{"formula": "pristine bixbyite Y2O3(111)", "case": "etch step *Y + *OH + HCl(g) → *Y-Cl + H2O(g) (HCl turning OH into H2O; once the site has reacted with 1 HCl), A_cell = 1.94 nm²", "xc": "HSE06-D3(BJ)//r2SCAN+rVV10", "remark": "not checked against measurements", "reactant adsorption energy (negative if bound) [eV]": -0.40, "reaction energy from separated reactants to separated products [eV]": -0.53, "reaction energy from separated reactants to adsorbed products [eV]": -1.13, "desorption energy of the gas-phase product [eV]": 0.60}
{"formula": "GeSe glass", "case": "reaction Ge-Ge + H2S → Ge-SH + H-Ge of one molecule with one Ge-Ge bond, at one 2.6 Å bond picked as typical, with the attacked Ge bonded to 3 Se and 1 Ge, and the leaving Ge to 2 Se and 1 Ge at angles of 94° and 103° to the bond, before the molecule comes", "xc": "r2SCAN+rVV10", "remark": "a learned potential made the glass", "net atomic charge on the attacked Ge (Bader) [e]": 0.64, "leaving Ge Bader charge [e]": 0.52}
{"formula": "the aqueous cleavage of the Ge-Ge bond of GeH2(GeH3)-GeH3 (a cluster model of germanium) by HF", "case": "1 further explicit water, etchant at 1 mol/L, direct path with no adduct", "xc": "PBE0-D3(BJ)/SMD//B3LYP-D4", "remark": "this method missed its lab check; the change with temperature is unreliable; ωB97M-V's barriers for Ge and SiGe are far above those from measured etch rates", "log10 k (Eyring, per bond, k in s⁻¹, 80 °C, 1 M etchant)": -17.7}
{"formula": "InAl3As4 (indium aluminum arsenide)", "sg": "P-43m, cubic", "case": "Co_{i} defect, ordered alloy", "xc": "HSE06", "dNN(Co–As) at q = +2 [Å]": 2.45, "dNN(Co–Al) at q = +1 [Å]": 2.56, "dNN(Co–As) at q = 0 [Å]": 2.37}
{"formula": "amorphous oxide with a metal composition of In:Ga:Zn = 5:1:6", "case": "O atom (bonded to 2 In and 1 Zn; 2.97 Å from the defect) at an O vacancy (charge +2; the missing O was bonded to 2 In and 2 Zn; nearest metals Zn at 2.1 Å, In at 2.2 Å, In at 2.3 Å, Zn at 2.4 Å and Zn at 3.2 Å)", "xc": "LAK on r2SCAN geometries", "remark": "such values missed their lab check; a learned potential made the glass", "oxygen-17 quadrupolar coupling C_Q [MHz]": 4.42}
{"formula": "reaction Ti(CH3)2(Cp)* → Ti(CH3)2* + (Cp)* on Si-terminated TiSi(210) (axes b < c < a)", "xc": "harmonic transition-state theory on RPBE//rev-vdW-DF2", "remark": "DFT didn't follow the whole path", "log10 kf(200 °C) in s⁻¹": 2.3, "log10 kf(300 °C) in s⁻¹": 4.4, "log10 kf(400 °C) in s⁻¹": 5.9, "log₁₀(k_−1/s⁻¹), reverse step, per site with θ = 1 for each reacting adsorbate, T = 300 °C": 6.0}
{"formula": "hafnon (hafnium orthosilicate)", "case": "F_{O}–V_{Hf} complex, charge 0, spin 1/2, about C1 symmetry, nucleus: Hf with 8 O at 1.97 to 2.39 Å, 2.39 Å from the atom with the most spin", "xc": "DD-PBE0 on HSE06 geometries", "remark": "this charge is never the stable one; the isotropic part lacks core polarization", "A_iso(¹⁷⁷Hf) [MHz]": -10.8, "dipolar ¹⁷⁷Hf hyperfine coupling constant T (A∥ = a_iso + 2T) [MHz]": -0.44}
{"formula": "amorphous ternary oxide containing indium and gallium in a mole ratio of 1 to 1", "case": "Ga atom (bonded to 5 O at 1.81 to 2.11 Å), melt-quench model no. 7, without defects", "xc": "LAK on r2SCAN geometries", "remark": "such values missed their lab check; a learned potential made the glass", "nuclear quadrupole coupling constant C_Q of ⁷¹Ga [MHz]": -31.9}